DFT results

Mn5Ir (No. 65) / DFT-r2SCAN / colour CIELAB (L*) 79 / colour CIELAB (a*) -1 / colour CIELAB (b*) 1 / colour CIELAB (C*) 1
LiCaUF8 (No. 82) / r2SCAN+U / shear modulus 11.1 GPa / Young's modulus 30.9 GPa / Poisson ratio 0.39 / density 4.86 g/cm³ / hydrostatic bulk modulus 47.3 GPa / universal anisotropy index 16
GdAu2O4 (No. 15) / DFT-r2SCAN / electron density of states mass 4.7 m_e / effective density of conduction states at 300 K 2.6e+20 per cm³ / distance to the next conduction band of its spin 0.00 eV / hole mass 10 m_e / hole density of states mass 11 m_e / effective density of valence states at 300 K 9.4e+20 per cm³
CsHg (No. 2) / DFT-r2SCAN / plasma frequency 1.83 eV / rms Fermi velocity 2.96 ×10⁵ m/s / resistivity times mean free path 47.2 ×10⁻¹⁶ Ω m² / lowest plasma frequency 1.68 eV / highest plasma frequency 2.06 eV / resistivity times mean free path along best axis 38.3 ×10⁻¹⁶ Ω m²
ZrPd9Te2 (No. 123) / DFT-r2SCAN / calculated band gap 0.00 eV
TiZn3 (No. 194) / DFT-r2SCAN / field gradient Vzz (Ti) 1.91 ×10²¹ V/m² / field gradient's asymmetry (Ti) 0.00 / quadrupole coupling size (Ti) 11.4 MHz / highest NQR line (Ti) 2.44 MHz / field gradient Vzz (Zn) 4.10 ×10²¹ V/m² / field gradient's asymmetry (Zn) 0.52
Sc2Cr2Si2C (C2/m) / DFT-r2SCAN / density 4.29 g/cm³
C7H10F6O4 (No. 15) / r2SCAN+rVV10 / electron mass (at 3° from the normal to the ab plane) 0.80 m_e / electron mass (along b) 1.9 m_e / electron mass (at 3° from a) 3.5 m_e
Y2ScInS6 (No. 146) / r2SCAN shifted to the HSE06 gap / onset of direct absorption at 1 per μm 2.93 eV / calculated onset above band gap 0.29 eV / onset of direct absorption at 10 per μm 3.15 eV / direct absorption at 589 nm 0.00 per μm / efficiency of an ideal solar cell 0.5 μm thick by direct absorption 4.7 %
Na2AgPbCl6 (R3) / r2SCAN+rVV10 / net moment 0.00 μB per atom
ZrAu3 (No. 59) / DFT-r2SCAN / states at the Fermi level per eV per atom of its element (Zr 4d) 1.18 / states at the Fermi level per eV per atom of its element (Au 5d) 0.092
CaRhGa6 (P4/mmm) / DFT-r2SCAN / volume 18.5 Å³ per atom
Fe5Rh6Cu (No. 65) / DFT-r2SCAN / resistivity times mean free path along worst axis 26.1 ×10⁻¹⁶ Ω m² / spin polarisation of current 95 %
La4Sb2PTe (No. 10) / r2SCAN+rVV10 / states at the Fermi level per eV per atom of its element (Te 5p) 0.048
RbKSiS3 (C2/m) / r2SCAN+rVV10 shifted to the HSE06 gap / refractive index at 589 nm (along b) 1.89 / refractive index at 589 nm (at 10° from a) 1.99 / refractive index at 589 nm (at 26° from c) 1.99
C35H24N2O14Rh2 (No. 2) / r2SCAN+rVV10 / field gradient Vzz (N) -7.55 ×10²¹ V/m² / field gradient's asymmetry (N) 0.36 / quadrupole coupling size (N) 3.73 MHz / highest NQR line (N) 3.14 MHz / field gradient Vzz (Rh) -16.1 ×10²¹ V/m² / field gradient's asymmetry (Rh) 0.27
TiCuZn6 (No. 38) / DFT-r2SCAN / mean Bader charge (Ti) 1.23 e / mean Bader charge (Cu) -0.14 e / mean Bader charge (Zn) -0.18 e
Ce2Np2N7 (Fd-3m) / DFT-r2SCAN / mean Bader basin volume (Ce) 16.4 Å³ / mean Bader basin volume (Np) 14.4 Å³ / mean Bader basin volume (N) 13.2 Å³
Mn4ZnC2As (No. 187) / DFT-r2SCAN / field gradient Vzz (As) -10.4 ×10²¹ V/m² / field gradient's asymmetry (As) 0.00 / quadrupole coupling size (As) 77.9 MHz / highest NQR line (As) 38.9 MHz
ScHfIr6 (No. 123) / DFT-r2SCAN / permittivity at 633 nm (ε1) -3.0 / permittivity at 633 nm (ε2) 27
RbNa2AgBr4 (No. 63) / r2SCAN+rVV10 / mean Bader charge (Rb) 0.84 e / mean Bader charge (Na) 0.88 e / mean Bader charge (Ag) 0.41 e / mean Bader charge (Br) -0.75 e
PdPt4InGe (No. 123) / DFT-r2SCAN / absorption of a small sphere in water (400 to 700 nm) 14 μm²/μm³ / absorption of a small sphere in water (700 to 1350 nm) 3.9 μm²/μm³
LuPdAl (No. 189) / DFT-r2SCAN / electrons per atom (filled shells, Lu 5d) 2.1 / band centre from the Fermi level (filled shells, Lu 5d) -2.60 eV / electrons per atom (filled shells, Lu 4f) 14 / band centre from the Fermi level (filled shells, Lu 4f) -4.95 eV / electrons per atom (filled shells, Pd 4d) 9.3 / band centre from the Fermi level (filled shells, Pd 4d) -3.86 eV
Ac2MnIrO8 (No. 2) / r2SCAN+U shifted to the HSE06 gap / refractive index at 589 nm (at 30° from a) 2.14 / refractive index at 589 nm (at 34° from b) 3.06 / refractive index at 589 nm (at 33° from c) 3.49
orthorhombic perovskite FeTiO3 / r2SCAN+U shifted to the HSE06 gap / calculated onset above band gap 0.10 eV / onset of direct absorption at 10 per μm 3.41 eV / direct absorption at 589 nm 1.2 per μm / efficiency of an ideal solar cell 0.5 μm thick by direct absorption 19.6 %
Pd8Si2As (No. 12) / DFT-r2SCAN / bulk modulus 170 GPa
C6H10N2Na2O10S2Zn (No. 14) / DFT-HSE06 / calculated band gap 6.16 eV
Mn2Ni3Zn (P4/mmm) / DFT-r2SCAN / plasma frequency 5.82 eV / rms Fermi velocity 6.87 ×10⁵ m/s / resistivity times mean free path 12.4 ×10⁻¹⁶ Ω m² / lowest plasma frequency 5.78 eV / highest plasma frequency 5.92 eV / resistivity times mean free path along best axis 11.8 ×10⁻¹⁶ Ω m²
NaCdAs (No. 62) / DFT-r2SCAN / electrons per atom (filled shells, Cd 4d) 10 / band centre from the valence band top (filled shells, Cd 4d) -8.92 eV / electrons per atom (filled shells, As 4s) 1.8 / band centre from the valence band top (filled shells, As 4s) -10.52 eV / electrons per atom (filled shells, As 4p) 4.7 / band centre from the valence band top (filled shells, As 4p) -2.19 eV
sarcopside-type Fe3(PO4)2 / r2SCAN+U / distance to the next valence band of its spin 0.00 eV / distance to the valence top of the other spin 0.03 eV
Y3RuRh2 (P4/mmm) / DFT-r2SCAN / plasma frequency 5.03 eV / rms Fermi velocity 7.12 ×10⁵ m/s / resistivity times mean free path 14.6 ×10⁻¹⁶ Ω m² / lowest plasma frequency 4.93 eV / highest plasma frequency 5.23 eV / resistivity times mean free path along best axis 14.3 ×10⁻¹⁶ Ω m²
ZrGaSn (Cmcm) / DFT-r2SCAN / elastic constant (C44) 67.0 GPa / elastic constant (C55) 102 GPa / elastic constant (C66) 68.3 GPa